Calculated properties

orthorhombic In5As2Sb3 in Imm2, orthorhombic was studied in MACE-MPA-0 (machine-learned potential), where its lowest optical-branch frequency at the BZ center (negative for an imaginary mode) equals 35.68 cm^-1.